Computed values

[B3LYP-D4/C-PCM] cleavage of the Sn–O bond of the tin silicate cluster model SnF3-OSi(OH)3 by OH⁻ in water, 3 further explicit waters, etchant at 1 mol/L, hydrolysis (remark: this method missed its lab check; the metal has fewer neighbors than in many solids, so may react far more easily than its film; the metal may hold too few waters; ωB97M-V's barriers on metals are below measured ones; forms with a further bridge, which can be much lower, were left out): rise in G at 25 °C evaluated between the same two points as the ωB97M-V barrier = 52.4 kJ/mol
[HSE06 on r2SCAN geometries] amorphous InGaZnO_x (In/Ga/Zn molar ratio 1/4/1), Ga atom (bonded to 5 O; to 4 O without the defect; 3.80 Å from the defect) at interstitial H (charge -1; as H on metal; nearest metals Zn at 1.8 Å, In at 1.9 Å, Ga at 2.9 Å, Zn at 2.9 Å and In at 3.1 Å) (remark: such values missed their lab check; a learned potential made the glass; usually not the lowest form at this charge): NQCC C_Q for Ga-71 = 22.0 MHz
[RPBE//r2SCAN+rVV10] α-cristobalite SiO2(101) with a single-silanol density of 4.9 nm⁻², reaction O-SiMe2(NMe2)* + O → O-SiOMe(NMe2)* + Me (ligand's substitution by a radical; following O-H* + SiMe2(NMe2)2 → O-SiMe2(NMe2)* + HNMe2; the grafted Si is bonded to one O of the surface), 1.63 nm² cell (remark: not checked against measurements): energy of the separated products relative to the separated reactants = -2.09 eV
[RPBE] S diffusion along the Σ7 (21-30)[0001] symmetric tilt grain boundary in hcp Ru (remark: the same calculation in r2SCAN missed its lab check; may depend on the cell's width): S interstitial(cy) migration barrier along [4-510] = 2.98 eV
[r2SCAN with a full core hole] amorphous indium zinc oxide with an atomic In:Zn ratio of 1:2, O atom (neighbours Zn at 1.96 Å (which has 4 O), Zn at 2.09 Å (4 O), In at 2.19 Å (6 O), In at 2.21 Å (6 O)), defect-free, quenched sample 3, 1 eV broadening, energy scale calibrated to ZnO's measured peak (remark: not checked against measurements; a learned potential made the glass): X-ray absorption cross-section σ at O K-edge peak 1 of 2 = 1.21 Mb, oxygen K-edge photoabsorption cross section at peak 2 of 2 = 0.65 Mb
[r2SCAN on r2SCAN+rVV10 geometries] pristine Rh(111), intact adsorbed AlH3(NMe3), coverage 1.01 per nm² (remark: partly dissociated, with a bond stretched by over 18%): Φ (with adsorbate) = 2.62 eV
[HSE06 on r2SCAN geometries] amorphous indium gallium oxide with an atomic In:Ga ratio of 1:5, Ga atom (with a share of the trapped electrons; neighbours O at 1.91, 1.92 and 1.95 Å; nearest metal In at 2.66 Å; 1.57 Å from the defect) at an O vacancy holding one H (charge -1; as H on metal; the missing O was bonded to 1 In and 2 Ga; nearest metals Ga at 1.6 Å, In at 1.7 Å, Ga at 2.2 Å, Ga at 3.3 Å and In at 3.4 Å) (remark: such values missed their lab check; a learned potential made the glass; metals trap two of the electrons, and in HSE06 such forms are almost never as stable as charge +1; includes a lasting rearrangement of the glass; the sign means little, as η is near 1): NQCC C_Q for Ga-71 = -23.4 MHz, quadrupole asymmetry parameter η = 0.97
[r2SCAN meta-GGA] Nb (Im-3m), Fe on Nb's site: on-site magnetic moment of the solute = 2.1 μB, total magnetization change on defect formation = 0.2 μB
[HSE06 ΔSCF on r2SCAN+rVV10 geometries] bare GaAs(110), surface Ga atom (bonded to 3 As, and to C of the adsorbate; 0.3 Å below the adsorbate-free surface's top heavy atom) beside intact adsorbed hexafluorobutadiene, coverage 0.74 per nm² (remark: its lab check passed, but had no case like this; its calibration, in a metal, may not carry over): Ga 2p3/2 BE (vs. E_vac of the adsorbate-free surface, one-point calibration to experiment) = 1121.72 eV
[RPBE//r2SCAN+rVV10] 2×1-reconstructed clean Si(001) surface at +1.5% biaxial in-plane strain, neutral Pb atom on Si's site, 2.44 nm² cell (remark: r2SCAN+rVV10 missed its lab check; includes a rearrangement of the surface): segregation energy from the ninth to the third atomic layer (under a dimer row), negative if favourable = -0.22 eV
[HSE06 on r2SCAN geometries] amorphous In-Ga-Zn oxide (In:Ga:Zn = 1:1:4), In atom (bonded to 4 O; 3.53 Å from the defect) at an O vacancy holding one H (charge +1; as H on metal; the missing O was bonded to 1 In, 1 Ga and 2 Zn; nearest metals Ga at 1.8 Å, Zn at 2.0 Å, In at 2.5 Å, Zn at 2.6 Å and Ga at 3.2 Å) (remark: such values missed their lab check, which had only other elements; a learned potential made the glass; the sign means little, as η is near 1): ¹¹⁵In C_Q = -207 MHz
[r2SCAN+rVV10] bare Mo(110) surface, band of the bend of OH bonded to three Mo (the higher in wavenumber of 2 such; one mode per cell) at the reacting site after the step H2O → OH* + H* (H2O dissociates at a bond to H), 1.1 nm² cell (remark: not checked against measurements; the product may have lower forms): IR intensity per cell with the field normal to the surface = 0.1 km/mol
[r2SCAN-D4/SMD//B3LYP-D4] aqueous-phase scission of the cadmium–tellurium bond in Cd(OH)(H2O)2-TeH (a molecular model for CdTe) by HBr, 3 further explicit waters, etchant at 1 mol/L, its parts already together, a path on which the metal first binds the new group (remark: this method missed its lab check; the metal has fewer neighbors than in many solids, so may react far more easily than its film; the metal may hold too few waters; ωB97M-V's barriers on metals are below measured ones): Gibbs energy of activation at 25 °C taken as the largest increase from the reactants or any preceding minimum = 53.4 kJ/mol, log₁₀(k_TST/s⁻¹) per bond (25 °C, [preassociated etchant] = 1 M) = 3.4
[transition-state theory on rev-vdW-DF2 on r2SCAN+rVV10 geometries] one Cl atom on free-standing graphene with a 21.8° tilt boundary of pentagons and heptagons (remark: not checked against measurements; bonds of the sheet break open; a lower site may be missing; the atom probably desorbs more easily than it passes; rough, by a factor of ten or more; no tunnelling): log10 of the rate constant in s⁻¹ for crossing the barrier through the sheet from the landing site at 25 °C = -128.5, log10 of the rate constant in s⁻¹ for crossing the barrier through the sheet from the landing site at 400 °C = -50.5
[DD-PBE0 on HSE06 geometries] alpha-alumina (R-3c), Si–Ca defect pair (Si_Al–Ca_Al), charge +2, spin 1, about C1 symmetry, nucleus: Si with 6 O at 1.80 to 1.84 Å, part of the defect, 5.28 Å from the atom with the most spin: Voronoi spin population of the atom = 0.000 electrons
[PBEsol + spin-orbit coupling + Landauer transport] S impurity at the bcc W Σ9 (114)[1-10] symmetric tilt GB, interstitial, 2.35 solute atoms per nm² (remark: the same calculation in r2SCAN missed its lab check on pure metals' clean boundaries; may not be converged): added area-specific resistance vs. the undoped boundary = 0.21 fΩ m², resistance-area product = 1.81 fΩ m², mean electron reflectivity = 59.4 %, specific Landauer conductance (per unit area) = 0.3281 ×10¹⁵ S/m²
[r2SCAN+rVV10] AlN (wurtzite), Zn content 8.33% and Ti content 8.33% of cation sites, (0001) film at +2% biaxial strain, one quasi-random Al40Zn4Ti4N48 cell, lowest unconstrained path found for polarization reversal in 48 formula units (remark: not checked against measurements): transition-state energy for polarization switching, relative to the initial polar state = 73.0 meV per formula unit
[r2SCAN meta-GGA] Ta-site K in amorphous Ru37Ta37N26, mean over sites (remark: a learned potential made the glass): Bader charge on the K atom = 0.68 e, volume enclosed by the zero-flux surfaces around K = 15.0 Å³, atomic magnetic moment of K = 0 μB, nearest-neighbor distance of K = 2.51 Å
[optB86b-vdW on r2SCAN geometries] OsAl (Pm-3m), Si diffusing by the vacancy mechanism, starting from Si on Os's site and a vacancy of Os, whose lowest pair has Si moved to Al's site (remark: not checked against measurements; an upper bound; activation energies built on it missed their lab check): 3D migration barrier = 2.47 eV, energy of the highest solute–vacancy exchange transition state above the lowest-energy solute–vacancy pair = 1.52 eV
[transition-state theory on rev-vdW-DF2 with r2SCAN+rVV10's prefactor] B adatom on single-layer 1T-SnS2 (remark: the same calculation in r2SCAN+rVV10 missed its lab check on barriers): Γ_hop per path in the easiest direction at 25 °C = 2.3e-17 s⁻¹, Γ_hop per path in the easiest direction at 100 °C = 2.3e-11 s⁻¹, Γ_hop per path in the easiest direction at 250 °C = 0.00017 s⁻¹, Γ_hop per path in the easiest direction at 400 °C = 1.1 s⁻¹
[rev-vdW-DF2] splitting of surface-bound Si2H6 into adsorbed SiH3SiH2 and one hydrogen adatom on the silicon-terminated (112) face of tetragonal WSi2 precovered with 12.9 oxygen atoms per square nanometer, 1.24 nm² cell (remark: this method missed its lab check on clean surfaces' barriers; the surface itself rearranges; may include a further rebuilding of the surface; it binds differently on the clean surface): coverage-induced shift of the transition-state energy from its clean-surface value, both relative to the gas phase = 0.82 eV
[rev-vdW-DF2] Al(N(CH3)2)3Cl adsorbed on Al/Cu-terminated η2-CuAl(001) (axes b < c < a): shortest adsorbate-to-substrate N–Al bond distance = 2.04 Å, maximum Al-N bond length within the adsorbate = 1.98 Å, maximum C-N bond length within the adsorbate = 1.50 Å, r(Al–Cl) within the adsorbate = 2.18 Å
[optB88-vdW//rev-vdW-DF2] reaction Mo(PF3)* → Mo* + PF3* on Si-terminated hexagonal MoSi2(10-11) (remark: this method puts whole depositions too far uphill): reaction energy with each species adsorbed separately = 0.17 eV
[r2SCAN molecular dynamics] fluorinated m-HfO2(-111) slab with F coverage of 18.3 nm⁻², one impact of a neutral 25 eV Ar atom, incident at 30° from the normal, on a line that passes 1.02 Å from F 1.2 Å above the top and 1.97 Å from F 1.0 Å above the top, slab at 0 K, depths below the host's highest atom, negative above it (remark: the total energy wasn't well conserved; one trajectory, not a mean): slab kinetic energy at 186.3 fs = 9.28 eV, slab kinetic energy at 437.8 fs = 5.08 eV